Calculated properties

compound & space group & case & method & basal-plane ρλ [10⁻¹⁶ Ω m²] & ρλ along the c-axis [10⁻¹⁶ Ω m²] \\
\hline
YGa2 & P6/mmm & at 4 GPa & GGA-PBEsol & 12.73 & 19.02 \\